Simulation summary

When Ge on Nb's site in amorphous NbN (mean over sites) is calculated with PBEsol on r2SCAN geometries (remark: not checked against measurements; a learned potential made the glass; other atoms move most in some hops; some hops don't start from their lowest state; sites were chosen for an easy hop of the host's atom), the hopping barrier to a neighbouring vacant Nb site is 0.55 eV.